HSE06+D3 predicts that a sheet of Bi2S2Se [R-3m] (2 layers) has a calculated lowest direct band-gap energy E<sub>dir</sub> of 1.621 eV.
HSE gives the (110) surface of Mn2FePtNi2 [P4mm] (3.8 Å film) a calculated band gap E<sub>g</sub> of 0.00 eV.
MACE-MPA-0 (machine-learned potential) gives Sr<sub>2</sub>Mg<sub>2</sub>Zn<sub>3</sub>AuGa<sub>4</sub> [#8] an incompressibility of 49 GPa.
SOGGA predicts that the (010) surface of WNiAl [Cmmm] (14.7 Å film) has a workfunction of 4.44 eV.
HSE gives the Ta<sub>2</sub>NbVN<sub>4</sub> (11-20) surface [#187] (5.8 Å film) (remark: doubtful) a maximum local spin moment of 1.750 μ_B.
GGA-PBEsol gives magnesium telluride (MgTe) [#36] a harmonic mean of the directional hole effective masses of 0.443 m₀, a Voigt–Reuss–Hill shear modulus of 11.14 GPa, a Hill Young's modulus E<sub>H</sub> of 30.33 GPa, an isotropic Poisson ratio (VRH) of 0.361, an aggregate compressional wave velocity V<sub>P</sub> of 3.687 km/s and a polycrystalline shear wave velocity of 1.718 km/s.
optB88-vdW gives dicobalt carbide (Co<sub>2</sub>C) [#58] a calculated band gap E<sub>g</sub> of 0.00 eV.
r²SCAN gives Ti substituting for Cr (site 1 of 2) in Cr3Se4 [P-1] (1 in 12) a substitution energy of -1.07 eV.
HSE gives a film with its surfaces parallel to the (001) planes of BaRhIn<sub>2</sub> (about 8 Å thick, with Mg for the outermost In) a DOS within ~0.2 eV of E<sub>F</sub> of 0.445 states/eV per atom.
r2SCAN+rVV10 gives La<sub>3</sub>NiSi<sub>3</sub> [#44] a ΔH<sub>f</sub> of -0.78 eV atom⁻¹.
LDA predicts that Mg substituting for Ti in Ti6PdSb [Pm-3] (16.7% Mg) has a DOS within ~0.4 eV of E<sub>F</sub> of 1.097 states/eV per atom.
PBEsol+DMFT gives the (11-20) surface of VMoN2 [P-6m2] (4.2 Å film) a maximum long-time d-shell magnetic moment in the paramagnetic phase of 0.324 μ_B, a largest unscreened (instantaneous) d-shell local moment of 1.776 μ_B and a quasiparticle mass enhancement of 1.288.